wurtzite AlN (P63mc), Hf on Al's site next to Mg on Al's site, charge +1, spin 1/2, about Cs symmetry, nucleus: N with 4 Al at 1.89 to 1.90 Å, 2.89 Å from the atom with the most spin, mean of 2 alike by r²SCAN on HSE06 geometries -> C_Q(¹⁴N) 0.40 MHz, net unpaired spin inside the atomic Voronoi polyhedron 0.063 electrons